Simulation summary

## α-AlCuBr₄ (101), 5.0 Å thick
HSE12 results
ionization potential: 7.56 eV